DFT results

HSE06 gives the V(Si)^0 defect in Ni3Si (I4/mmm) (in the nickel-rich limit, using a cell of 32 atoms) (remark: doubtful: it includes the strain energy of another functional's geometry) a formation energy of 2.01 eV.
r2SCAN gives the V(Cd)^0 defect in ordered Mg0.25Cd0.25Zn0.5Te (I-4) (40-atom supercell, elemental reference states) (remark: doubtful) a formation energy of 3.01 eV.
r2SCAN gives the V(Sb)^0 defect in LaYSbTe (R3m) (28-atom supercell, elemental reference states) a formation energy of 4.02 eV.
r2SCAN gives the Ir(Rh)^0 defect (next to 2 Ir and 10 Rh) in IrRh3 (Pmmm) (in the iridium-rich limit, using a cell of 32 atoms) a formation energy of -0.02 eV.
SevenNet-l3i5 (machine-learned potential) predicts that the V(Nb)^0 defect in NbRuCoNi (Pmmm) (32-atom supercell, elemental reference states) has a formation energy of 2.27 eV.
PBEsol predicts that the V(F)^0 defect (site 2 of 3) in Sc2InF7 (Cmmm) (30-atom supercell, elemental reference states) has a formation energy of 6.35 eV.
r2SCAN predicts that the Pt(Rh)^0 defect (4-fold site) in La2Rh3PtP4 (C222) (30-atom supercell, elemental reference states) has a formation energy of 0.06 eV.
r2SCAN gives the V(P)^0 defect (site 2 of 2) in Al4NP2As (Cm) (32-atom supercell, elemental reference states) (remark: doubtful: it includes the strain energy of another functional's geometry) a formation energy of 3.71 eV.